Computed values

Task: estimate the r²SCAN+rVV10 result for adsorbed SiCl4 on the clean (001) face of tetragonal W2N (isostructural with β-Mo2N) (molecularly adsorbed at 0.68 per nm²) (remark: the surface is metastable, as it has a lower form; at best metastable, as a reacted form is lower in r2SCAN+rVV10; a bond of the surface opens).
Answer: length of the shortest adsorbate-to-surface Cl-W bond 2.49 Å, length of the shortest adsorbate-to-surface Si-N bond 1.70 Å and largest change in Si-Cl bond length on adsorption 0.299 Å

Task: estimate the r²SCAN+rVV10 result for HCl adsorbed on bare monoclinic WO3(001) (coverage 0.92 per nm², intact).
Answer: length of the shortest adsorbate-to-surface Cl-W bond 2.84 Å, closest H···O hydrogen-bonding contact, adsorbate Cl-H as donor 1.63 Å and largest change in Cl-H bond length on adsorption 0.058 Å